First-principles data

formula	case	theory	remark	orders of magnitude by which uptake on Ru(0001) is faster than on HfO₂ at 150 °C	orders of magnitude by which uptake on Ru(0001) is faster than on HfO₂ at 250 °C
bare Ru(0001) versus amorphous HfO2 with 6.7 OH per nm²	initial uptake of tetrakis(tert-butoxo)hafnium after the inhibitor butylphosphonic acid (100 Pa; a full layer wherever it stays), precursor at 10 Pa	transition-state theory on optB88-vdW//r2SCAN+rVV10 (no better than guessing on published processes)	r2SCAN+rVV10 missed its lab check on sticking probabilities; first steps on ideal surfaces, not a film's selectivity; one patch of a glass that a learned potential made; this approach missed its lab check on selectivity; uptake on HfO2 is rough; uptake on Ru(0001) may be too low	-41.9	-33.6